{"compound": "C3H12AlN", "space_group": "R3m", "system": "at 3 GPa", "method": "MGGAC", "computed electronic band gap [eV]": 6.35}
{"compound": "C₂₈H₁₆S₂", "space_group": "#14", "system": "pressurized to 3 GPa", "method": "HSE06+D3(BJ)", "computed electronic band gap [eV]": 2.24}
{"compound": "MoCu3S4", "space_group": "P-42m", "method": "r²SCAN", "computed electronic band gap [eV]": 0.00}
{"compound": "V2Se", "space_group": "P4/nmm", "system": "+1.6% uniaxial strain along [001]", "method": "TPSS", "computed electronic band gap [eV]": 0.00}
{"compound": "MoRu2Ni", "space_group": "P4/mmm", "system": "on the lattice of NbRu2Ni", "method": "HSE06", "computed electronic band gap [eV]": 0.00}
{"compound": "MgGe₂", "space_group": "#166", "method": "LDA (VWN)", "computed electronic band gap [eV]": 0.00}
{"compound": "K₂Ca₂SbBi", "space_group": "#99", "method": "BLYP", "computed electronic band gap [eV]": 1.16}
{"compound": "HfPt₂S₃Se₃", "space_group": "#156", "method": "r²SCAN+D3(BJ)", "computed electronic band gap [eV]": 0.55}